DFT results

At the r2SCAN+rVV10 level, a shorted capacitor of wurtzite Ga0.67Sc0.33N (0001) between Hf(0001) electrodes (8 cation planes thick, ordered alloy with zigzag chains of the rarer cation, hcp Hf strained to fit the film, single domain, at the interface that the polarization points away from) (remark: not checked against measurements; an interface reacted; the film reconstructed here) shows a number of contacts per unit area between film Sc and electrode Hf atoms of 14.1 per nm², a min. contact length (film Sc to electrode Hf) of 3.16 angstrom and a mean contact distance between the film's scandium and the electrode's hafnium atoms of 3.52 angstrom.